r2SCAN run on Ru (space group P63/mmc), Ti-B pair (Ti on Ru's site and interstitial B), 96-site supercell, 2.12 Å apart, sharing 2 host neighbours, B beside 5 Ru (remark: not checked against measurements) finished: binding energy (positive if they attract) = 0.162 eV
PBEsol ΔSCF on r2SCAN+rVV10 geometries run on amorphous Al2O3 with 7.2 OH per nm², C atom (in a molecule with no bond to the surface; bonded to 2 H, N and C; one of 2 alike) of intact adsorbed SiMe3(NEt2), coverage 0.90 per nm² (remark: not checked against measurements; one small patch, and a learned potential made the glass; the surface is metastable, as it has a lower form) finished: core-level C 1s binding-energy shift (relative to C bonded to 2 H, N and C in gaseous SiMe3(NEt2)) = -0.46 eV
PBEsol run on single Ag adatom at an A step (with a square microfacet) of Pt(111) finished: distance to the nearest Pt atom (at the step's foot) = 2.72 Å, Bader charge (at the step's foot) = 0.26 e, magnitude of its Hirshfeld spin moment (at the step's foot) = 0.00 μB
RPBE//r2SCAN+rVV10 run on rutile-type SnO2(110) slab with 4.7 HF per nm² adsorbed on its originally bare surface, removal of one surface atom as H2O(g), 1.29 nm² slab cell (remark: not checked against measurements; an upper bound; sensitive to the slab's thickness) finished: removal energy (at the easiest site found, with any ligands taken from the surface) = 2.41 eV
PBEsol on r2SCAN+rVV10 geometries run on slab model of the orthorhombic Pca21 HfO2 (100) surface (free-standing, 6 cation layers), polar axis: c, surface substitution: O by NH, 2 per face, cell area: 25 Å² (remark: not checked against measurements; the bare film is only metastable) finished: energy change from the bare film (per O replaced by NH, taking up NH3 and giving off H2O, negative if favorable) = 0.953 eV
harmonic transition-state theory on RPBE//rev-vdW-DF2 run on reaction H2O2* → 2 OH* on Rh(111) precovered with 1.9 (MeCp) per nm², slab cell with a surface area of 1.57 nm² finished: log10 of the forward rate constant in s⁻¹ (200 °C) = 13.0, log10 of the forward rate constant in s⁻¹ (300 °C) = 13.1, log10 of the forward rate constant in s⁻¹ (400 °C) = 13.1, log10 of the backward rate constant in s⁻¹ (300 °C, per site at unit coverages) = -7.9
HSE06 run on O_i close to the Ge(001)–Al2O3 boundary, 0.1 Å into the amorphous Al2O3 from interface 2, the lower (001) face of Ge against Al2O3, bonded to 1 Al + 2 Ge at charge 0, bonded to 2 Ge at charge -2 (remark: one site in one model; its rebonding leaves an atom further out short of a bond; the defect moves or rebonds away from this site; this method missed its lab check) finished: isotropic Ge-73 hyperfine coupling of the atom with the most spin (charge state -1) = -47.0 MHz
harmonic transition-state theory on RPBE//rev-vdW-DF2 run on surface reaction CH3CH2I(ad) → C2H5(ad) + I(ad) on ethylbenzene-modified Mo(110) (1.7 molecules nm⁻²), 1.75 nm² cell, PhEt: ethylbenzene (remark: a structure isn't fully relaxed; the search may have missed a lower arrangement of the layer; any barrier to entering the layer is left out) finished: log10 of the reaction probability per collision from the gas (300 °C, if the layer doesn't block it) = -4.9